* a rearranged form of fluorinated wurtzite ZnO(10-10), with F, after adsorbing 0.7 HF per nm², 1.34 nm² cell: r2SCAN+rVV10 (remark: a rebuilt layer, which a real surface needn't reach; from a provisional projection) average F-Zn ICOHP for added F bonded to 3 Zn (at least one of them more than 0.6 Å above the F) -1.12 eV, mean fluorine–zinc bond order from ICOBI for added fluorine that is 3-fold coordinated by zinc and sits over 0.6 Å below at least one of those atoms 0.13